Computed values

| formula | symmetry | case | theory | remark | result |
|---|---|---|---|---|---|
| 4H-SiC | #186 | silicon–carbon divacancy (V(Si)–V(C)), 4H polytype, charge -1, spin 1/2, on the quasi-cubic site of C and the quasi-cubic site of Si, about Cs symmetry, nucleus: Si with 4 C at 1.80 to 1.92 Å, 4.84 Å from the atom with the most spin, mean of 2 alike | r²SCAN on HSE06 geometries | the isotropic part lacks core polarization | isotropic hyperfine interaction with the ²⁹Si nucleus 3.75 MHz; anisotropic ²⁹Si hyperfine constant b (A∥ = a + 2b) -0.68 MHz |
| amorphous In-Zn-O with In:Zn = 1:2 | - | hydroxyl's O at interstitial H (charge -1; with two electrons trapped on metals) | LAK ΔSCF on r²SCAN geometries | a learned potential made the glass; most sites may ionize in a larger cell; some sites include a lasting rearrangement of the glass; most sites are probably less stable than at charge +1 | O 1s binding energy shift scatter (1σ, 8 sites) 0.57 eV |
| Cl substituting for Si at the coincidence interface of B20 CoSi(001) with Ti(0001) | - | energetically preferred site, coverage of one solute per 1.15 nm², surface cells matched 6:15, misorientation 0°, Ti in-plane strains 3.4% and -0.5% | DFT (r2SCAN) | an idealized interface, with no sites tried inside the Ti; the partner has distorted; a lower structure may exist; a lower, rearranged form isn't counted; the host has moments that may be an artifact; the interface was relaxed in a higher electronic state | nearest Co neighbour distance from the Cl solute 2.19 Å; nearest Ti neighbour distance from the Cl solute 2.32 Å; nearest Si neighbour distance from the Cl solute 2.92 Å; Hirshfeld spin moment of the Cl solute 0.00 μB; Voronoi volume of the Cl solute 14.3 Å3 |
| reaction Al(N(CH3)2)2* → Al(N(CH3)2)* + N(CH3)2* on Al-terminated θ-CuAl2(001) | - | - | rev-vdW-DF2 | this method puts whole depositions too far uphill | reaction energy with each species adsorbed separately 0.31 eV |
| Ge(OH)₄(aq) + H₂O = Ge(OH)₅⁻ + H⁺ | - | - | PBE0-D3(BJ)/SMD//B3LYP-D4 with 12 explicit outer waters | the same calculation in ωB97M-V/SMD missed its lab check; the method's mean absolute error on like measurements is 2.2 log units | dissociation constant (pKa, 25 °C) 9.5 |
| a-In–Ga–Zn–O with cation ratio In:Ga:Zn = 2:1:1 | - | O atom (bonded to 1 In and 2 Ga; 3.46 Å from the defect) at an O vacancy (charge 0; the missing O was bonded to 3 In and 1 Ga; nearest metals In at 1.8 Å, Ga at 1.9 Å, In at 2.6 Å, In at 3.4 Å and In at 3.6 Å) | LAK on r²SCAN geometries | such values missed their lab check; a learned potential made the glass | ¹⁷O quadrupole coupling C_Q (eQV_zz/h) 5.34 MHz |
| CoCp(CO) adsorbed on Co(0001) | - | - | rev-vdW-DF2 | - | nearest-neighbour distance from adsorbate Co to surface Co 2.31 Å; minimum adsorbate–surface C–Co distance 2.04 Å; minimum adsorbate–surface O–Co distance 2.08 Å; longest Co–C bond in the adsorbed species 2.12 Å; carbon–carbon bond length in the adsorbate 1.43 Å; length of the C–O bond in the adsorbed state 1.25 Å |
| the gas-phase dissociation Rh(thd)(CO)2⁺ → Rh(CO)2 + thd⁺ (rearranged) | - | thd: 2,2,6,6-tetramethyl-3,5-heptanedionato | ωB97M-V//ωB97X-D3(BJ) | not checked against measurements | 0 K dissociation energy 2.43 eV |
| monoclinic ZrO2 | P21/c | interstitial Zr, charge -1, spin 1/2, about C1 symmetry, nucleus: O with 4 Zr at 2.10 to 2.30 Å, 2.21 Å from the atom with the most spin | hybrid DFT (HSE06) | - | principal component of A(¹⁷O) with the smallest absolute value -7.59 MHz; principal component of A(¹⁷O) with the second-largest magnitude -7.91 MHz; principal component of A(¹⁷O) with the largest absolute value -18.8 MHz; core spin-polarisation contribution to A_iso(¹⁷O) 2.25 MHz |
| La₂NiGa₁₀ | #139 | r2SCAN-optimized geometry | DFT-PBEsol | - | ρλ along the a axis at constant λ 21.8 ×10⁻¹⁶ Ω m²; ρλ along the c axis at constant λ 54.2 ×10⁻¹⁶ Ω m²; product of bulk resistivity and electron mean free path ρ0λ (constant λ, conductivity averaged over directions) 27.3 ×10⁻¹⁶ Ω m² |
| rutile SnO₂ | #136 | N-N pair (N(O)–N(O)), lowest-energy configuration for each charge state | DD-r²SCAN | the supercell may bias an open shell's anisotropy; not checked against measurements | lowest diagonal component of the elastic dipole tensor in its principal axes, for charge state +2 and a Fermi level at the valence band edge (positive if it swells the crystal) 3.1 eV; elastic dipole P_mid (intermediate eigenvalue, positive for outward expansion of the crystal), charge +2, EF = VBM 8.6 eV; largest principal value of the elastic dipole tensor in charge state +2 with the Fermi level at the VBM (positive for lattice expansion) 16.9 eV |
| free-standing (112) slab of tetragonal (P42/nmc) Hf₀.₅Zr₀.₅O₂ with 10 cation layers | - | clean slab, Hf and Zr on alternating planes, indexed to a 3.6 × 3.6 × 5.2 Å bulk cell | one-shot HSE06 on r²SCAN+rVV10 orbitals and geometries | this method missed its lab check; it may have no barrier to the lower form; only metastable; the k-mesh can miss a band edge | ionisation energy I from bulk Ev (mean of top and bottom faces) 7.92 eV |
| alpha-Al₂O₃ | - | Na in an interstitial position (Naᵢ) | hybrid DFT (HSE06) | - | nearest-neighbor Na-O distance (charge state +1) 2.03 Å |
| amorphous SiO₂ with 4.1×10¹⁴ OH/cm² | - | tetrakis(dimethylamido)zirconium adsorbed, supercell area of 1.45 nm² | optB88-vdW//r²SCAN+rVV10 | not checked against measurements; one patch of a glass that a learned potential made; the slab has a lower form | molecular adsorption energy (negative if bound) -1.56 eV |
| regular O atom near the interface of amorphous Al2O3 on β-Ga2O3(-201) | - | 3.4 Å into the amorphous Al2O3 from interface 2, total charge +1, reaction: O-H → H on another O, sought towards the channel's middle | DFT (r2SCAN) | one path at one site in one model; not checked against measurements | Ea,fwd 0.54 eV |
| gas-phase reaction Sr(acac)2 + H2O → Sr(OH)(acac) + Hacac | - | acac: acetylacetonato | PBE0-D3(BJ) | not checked against measurements | molar enthalpy of reaction, Δ_rH_m, at 298 K 121.3 kJ mol⁻¹; reaction entropy ΔSr (298 K, 1 bar) 52 J/(mol K) |